bare TiN(100), reaction MeSH → CH3S* + H* (by C-H scission, with the H going to the surface's N; MeSH = methanethiol), 1.16 nm² cell by r2SCAN+rVV10 → Bader charge of the reacting Ti atom at the transition state 1.86 e, Bader charge of the reacting N atom at the transition state -1.74 e, Bader charge of the reacting C atom at the transition state -0.41 e, Bader charge of the reacting H atom at the transition state 0.35 e